compound & symmetry & case & functional & result \\
\hline
ordered Zr$_{2}$FePtSb$_{0.5}$As$_{1.5}$ & C2 & -4.5% biaxial strain in the (100) plane & PBEsol+DMFT & long-time d-shell moment in the paramagnet (maximum over sites) 0.000 Bohr magnetons; maximum short-time (τ = 0) d-shell moment 1.661 Bohr magnetons \\
Tl2RhF6 & Fm-3m & -3% uniaxial strain along [110] & PBEsol+DMFT & long-time d-shell moment in the paramagnet (maximum over sites) 0.056 Bohr magnetons; maximum short-time (τ = 0) d-shell moment 0.945 Bohr magnetons; quasiparticle mass enhancement 1.008 \\